{"compound": "BH glass (atomic ratio B:H = 56:44, ρ = 1.771 g/cm³)", "method": "r²SCAN+rVV10", "remark": "a learned potential made the glass; the glass is under strong stress", "Cahill-Pohl minimum thermal conductivity at 300 K [W/(m K)]": 2.0, "Cahill-Pohl minimum thermal conductivity at high temperature [W/(m K)]": 3.6, "longitudinal speed of sound [km/s]": 10.2, "transverse speed of sound [km/s]": 5.61}
{"compound": "B₀.₅₇C₀.₂₅N₀.₁₈ glass (ρ = 1.877 g/cm³)", "method": "r²SCAN+rVV10", "remark": "a learned potential made the glass", "pressure [GPa]": -2.3}